Computed values

The (010) surface of TaVO5 in P21/m (9.3 Å film) was studied in r2SCAN, where its EA equals 5.2 eV.

Within r2SCAN+D4, a two-dimensional crystal of Bi2Sb4Te9 in C2/m (2 monolayers) is found to have an EA of 4.2 eV.